First-principles data

r2SCAN predicts that Hf3Zr3As3PN2 (Cm, No. 8) has an average distance d_avg from P to the 6 nearest atoms of 2.511 Å and an average distance d_avg from N to the 6 nearest atoms of 2.364 Å.
SevenNet-l3i5 (machine-learned potential) gives 2H-SiC (P63mc) (+1.2% uniaxial strain along [1-100]) a strain energy per atom of 1.526 meV atom⁻¹ and a uniaxial stress (+ tensile, − compressive) of 3.898 GPa.
HISS gives VTi3C2Si2 (Pmm2, No. 25) a calculated energy gap of 0.00 eV.
TASK gives MgGa2GeN4 (Pmm2) a calculated energy gap of 2.01 eV.